Calculated properties

compound	space group	method	average volume per atom [Å3/atom]
monoclinic As8CrGa31Sb24	Cm, No. 8	r2SCAN+rVV10	26.9